Simulation summary

r²SCAN predicts that cleavage along a (111) plane doped with Cr at Al sites in aluminum (space group Fm-3m, No. 225) (3.63 Cr per nm² or 1 per 4 primitive cells of the plane, neutral cell, cut between atomic planes 2.30 Å apart, with Cr on the relaxed surface after cleaving) has a work function (of the face with Cr) of 4.18 eV. In experiments on Ru (hcp, P63/mmc), the work function is 4.71 eV (298 K). LDA on rescaled PBEsol geometries predicts that the ruthenium (20-21) surface (space group P63/mmc, No. 194) (unreconstructed, terrace ending in a close pair of planes, vicinal to (10-10), second lowest-energy edge termination in PBEsol, whose least coordinated atom is Ru with 6 neighbours) (remark: not checked against measurements) has a work function of 4.69 eV. RPBE predicts that Mo3Zn surface alloy on Mo(110), confined to the top layer (remark: the added element's arrangement is assumed) has a work function of 4.29 eV. r2SCAN+rVV10 gives Au(111) under 3% of biaxial compression a work function of 5.29 eV. r2SCAN+rVV10 gives Cu(111) a work function of 4.93 eV. r2SCAN+rVV10 on rescaled PBEsol geometries gives the (2 -1 1) surface of NiAl (space group Pm-3m) (unreconstructed, vicinal to Al-ended (100), lowest-energy edge termination in PBEsol at midway chemical potentials, whose least coordinated atom is Al with 6 neighbours, stoichiometric) (remark: not checked against measurements) a work function of 4.08 eV. r2SCAN+rVV10//rev-vdW-DF2 gives the rhodium silicide (111) surface (space group Pnma, No. 62) (outer planes as cut: Rh/Si2/Rh/Si at depths of 0.0/0.1/0.3/0.4 Å, axes: 5.6 × 3.1 × 6.4 Å) (remark: not checked against measurements) a work function of 4.91 eV. In the lab, TiSi2 (Fddd) shows a work function of 4 eV (approximate mid-value of reported values). RPBE//rev-vdW-DF2 gives the (110) surface of TiSi2 (space group Fddd) (outer planes as cut: Si2/Ti2/Si2/Si2 at depths of 0.0/0.7/1.4/2.1 Å, axes: 4.8 × 8.3 × 8.5 Å) (remark: not checked against measurements) a work function of 4.00 eV. r2SCAN+rVV10 gives a pseudomorphic Cu overlayer on Ta(110) at 1 ML coverage (remark: the added element's arrangement is assumed) a work function of 3.74 eV. RPBE on rescaled PBEsol geometries predicts that the (3 3 -2) surface of WSi2 (C11b structure, unreconstructed, vicinal to (110), lowest-energy edge termination in PBEsol at midway chemical potentials, whose least coordinated atom is Si with 5 neighbours, with 1 more Si atom per period than the crystal and its terraces would have) (remark: not checked against measurements) has a work function of 4.23 eV. r2SCAN+rVV10//rev-vdW-DF2 predicts that the Rh2Si (100) surface (space group Pnma, No. 62) (outer planes as cut: Rh/Si/Si/Rh at depths of 0.0/0.3/0.7/1.0 Å, axes: 5.5 × 3.9 × 7.4 Å) (remark: not checked against measurements) has a work function of 4.75 eV. Experimentally, Ir (phase not stated) has a work function of 5.4 eV (value at 0 K, vacuum thermionic emission). GGA-PBEsol predicts that the iridium (112) surface (space group Fm-3m, No. 225) (unreconstructed, vicinal to (111)) (remark: not checked against measurements) has a work function of 5.39 eV.